Computed values

[r2SCAN on HSE06 geometries] 4H-CSi [P6_3mc], pair made of vanadium incorporated on the Si sublattice and the C vacancy, 4H polytype, C(h) and Si(k) sites, q = -2, S = 1/2, symmetry ~Cs: spin population summed over all C atoms = 0.00 electrons, spin population summed over all Si atoms = -0.11 electrons, spin population summed over all V atoms = 1.11 electrons
[HSE06] diamond (C), substitutional W atom, net charge 0, total spin 1, approximate point group Td: spin population summed over all C atoms = 0.65 electrons, spin population summed over all W atoms = 1.35 electrons